When the etch step (*O)3Si(NH2) + HCl(g) → (*O)3SiCl + NH3(g) (HCl replacing NH2) on α-cristobalite SiO2(101) with 4.9 NH2 per nm² (1.63 nm² cell) is calculated with HSE06-D3(BJ)//r²SCAN+rVV10 (remark: r2SCAN+rVV10 missed its lab check on barriers; a higher saddle may lie on the way; a lower path may exist; the saddle covers only a later part of the step; the surface is metastable, as it has a lower form), the transition-state energy minus the sum of the isolated reactant energies is 0.45 eV.

When the band of the antisymmetric Si-Cl stretch of Cl bonded to Si (mixed with the symmetric Si-N stretch of NH bonded to two Si; 2 modes per cell) at the reacting site after the step N-H* + SiCl4 → N-SiCl3* + HCl on β-Si3N4(0001) with 6.0 NH2/nm² and 6.0 NH/nm² (1.5 nm² supercell) is calculated with DFT-PBEsol (remark: the product may have lower forms), the bond length averaged over the stretching bonds is 2.056 angstrom.

We ran DFT-PBEsol on the solute Co on the (111) surface of Rh (Fm-3m) (unreconstructed, with the B step (close-packed, with a triangular microfacet), on the vicinal (332) surface with terraces 12.3 Å wide, one Co per 8.0 Å of step, with Co as an adatom on the terrace, in an hcp hollow) (remark: converged only to about 0.04 eV) and found that its change in work function (Φ − Φ_clean) is -0.27 eV.

When GaSb (F-43m) with Tl on 3.12% of the Ga sites (5.5×10²⁰ cm⁻³) (periodic array of neutral dopants, at the undoped r2SCAN+rVV10 lattice, no spin-orbit coupling) is calculated with DFT (r2SCAN) (remark: not checked against measurements), the conduction band velocity renormalization v/v_undoped at the nominal Fermi level for one electron per dopant (corrected for Brillouin-zone folding) is 1, the retained spectral weight (unfolded conduction band, at the level for 1 electron/dopant) is 99 %, the Tl character of the conduction band at the Fermi level corresponding to one electron per dopant is 1.9 % and the projected weight of the undoped conduction band on the atom to be replaced, at the level one electron per dopant would reach is 1.5 %.

We ran DFT (LDA) on Hf0.5Zr0.5O2 in the tetragonal P42/nmc structure with Ba replacing 3.12% of the cations, charge-balanced by vacancies on 1.56% of the O sites (lattice-matched to the polar phase's (001) plane under -3% biaxial strain, own minimum-energy orientation, cation disorder from a single Zr16Hf15BaO63 SQS) (remark: the same calculation in r2SCAN+rVV10 missed its lab check; the tetragonal cell is distorted, and is tetragonal only on average) and found that its energy difference from the polar Pca2_1 film, E − E_film(Pca2_1) is 9.1 meV per formula unit.

We ran DFT (r2SCAN) on the 13 O atoms (those within 4 Å of the defect) at an O vacancy (charge 0; the missing O was bonded to 1 Ga and 2 Zn; nearest metals Zn at 1.5 Å, Ga at 1.7 Å, Zn at 1.9 Å, Ga at 3.2 Å and In at 3.6 Å) in a-InGaZnO (In:Ga:Zn = 1:4:1) (remark: not checked against measurements; a learned potential made the glass; includes a lasting rearrangement of the glass) and found that its mean initial-state O 1s core-level shift (CLS) in binding energy vs. the same atoms without the defect is 0.10 eV.

We ran RPBE//rev-vdW-DF2 on SiH3N(CH3)2 on Si-terminated C54 TiSi2(111) with a preadsorbed iodine density of 5.9 × 10¹⁴ atoms/cm² (1.36 nm² surface supercell) (remark: the same calculation in rev-vdW-DF2 missed its lab check on clean surfaces; an adsorbed state may be short-lived; the layer has a lower arrangement that the search missed; it binds differently on the clean surface) and found that its change in adsorption energy relative to the clean surface (positive = weaker binding) is 0.44 eV.

When the reaction Si-O + H2 → Si-H + H-O of one molecule with one Si-O bond in Al2SiO5 in non-crystalline form (one typical bond, r(Si–O) = 1.62 Å, CN(attacked Si) = 5 O, CN(leaving O) = 1 Si + 2 Al, θ at O = 93°, 132° relative to the bond) is calculated with PBE0-D3(BJ) on r²SCAN+rVV10 geometries (remark: barely checked against measurements; a learned potential made the glass; other bonds change too; probably about 0.2 eV too low, to judge by coupled cluster on molecules; the search is unsure in glasses with a metal; the attacked bond doesn't fully break), the transition-state energy relative to the gas-phase molecule and pristine glass is 2.52 eV and the barrier height from the molecule's lowest-energy configuration adjacent to the bond is 2.37 eV.

We ran optB88-vdW on rev-vdW-DF2 geometries on an ordered monolayer of the phosphonic acid C8H19O3P (R-PO(OH)2 → RPO3H* + H*, R = octyl, H* on a surface anion) on bare tetragonal SrTiO3(001), TiO2-ended (3.3 molecules/nm², 1 per cell) (remark: not checked against measurements) and found that its SAM formation energy per molecule vs the unfunctionalized surface and gas-phase precursor (negative if exothermic) is -4.11 eV.

We ran rev-vdW-DF2 on the reaction of adsorbed Si2H6 with adsorbed F to give adsorbed SiH3SiH2 and adsorbed HF on Ru(0001) pre-covered with 11.8 F atoms per nm² (1.02 nm² surface supercell) (remark: this method missed its lab check on clean surfaces' barriers; it may split as it lands; only an estimate, as no saddle converged) and found that its activation energy relative to the separately adsorbed reactants is 0.90 eV.

We ran rev-vdW-DF2//r²SCAN+rVV10 on fluorinated monoclinic HfO2(001), with 7.6 bridging F per nm², after adsorbing 5.7 HF per nm² (1.05 nm² cell) (remark: a rebuilt layer, which a real surface needn't reach; the starting surface has a lower form) and found that its E_vac(modified) − E_vac(unmodified), each relative to the potential deep in the slab is -0.17 eV.

We ran rev-vdW-DF2 on the band of the Si-H stretch of SiH bonded to three Si (4 modes per cell) beside the reacting site before the step GaCl3(g) → GaCl2* + Cl* (at two bonded surface atoms (bare Si and bare Si)) on otherwise H-saturated Si(110) surface (1.3 nm² supercell) and found that its bond length averaged over the stretching bonds is 1.508 angstrom.